Computed values

MACE-MPA-0 (machine-learned potential) run on TaNbTe2 (space group P-62m) (remark: doubtful: it relaxed to a cell whose proportions differ from the given one's by over 8%) finished: bulk modulus B0 = 150 GPa
DFT-HSE06 run on Zr3Te (space group Pm-3n), on the lattice of Ti3Te finished: electronic DOS in a window of about ±0.2 eV centered on the Fermi energy = 0.831 states/eV per atom
SCAN+rVV10 run on L12 CrPt3 (space group Pm-3m) finished: magnetization M = 0.76 μ_B/atom; vs lab value: saturation moment per atom 0.545 μB (Cu3Au type, 0 K, ordered state)
TM run on ordered Ca₂LaAl₀.₅In₀.₅O (space group I4/mmm, no. 139) finished: volume per atom = 23.7 Å³ per atom